At the r2SCAN level, PtNiGe2Si2 [R-3m] (+1.2% [0001] uniaxial strain) shows a mean atomic volume of 15.7 Å^3/atom.
According to HSE06+D3(BJ), ordered Ta0.5Nb0.5PtS3Se [Cm] has a theoretical Eg of 0.00 eV.
According to WC, KCaBr3 [Cmcm] ((001) in-plane biaxial strain of -2.25%) has a theoretical Eg of 4.43 eV.
At the WC level, Na2ThAs2 [P-3m1] ((11-20) in-plane biaxial strain of -1.2%) shows a theoretical Eg of 1.21 eV.